formula  case  theory  remark  Fermi level position above the Si0.75Ge0.25 VBM where the stable charge state changes between 0 and -1 [eV]
Pt on Si's site near the interface of SiO2 on Si0.75Ge0.25(001) strained to Si  3.4 Å into the Si0.75Ge0.25 from interface 1  r²SCAN  one site in one model  0.38